Q: What does transition-state theory on HSE06-D3(BJ)//r2SCAN+rVV10 give for tetrakis(dimethylamido)hafnium adsorbed on a full inhibitor layer of aniline (bound by aniline + OH* → C6H6N* + H2O; 4.6 per nm²), less one molecule per cell, on hydroxylated m-HfO₂(1̄11) (2.3 terminal OH/nm², 2.3 bridging OH/nm²) (1.31 nm² supercell, gas pressure 10 Pa) (remark: not checked against measurements; with estimated vibrations)?
A: The base-10 logarithm of the equilibrium fractional coverage of the intact adsorbate at 250 °C, without reactions is -8.4.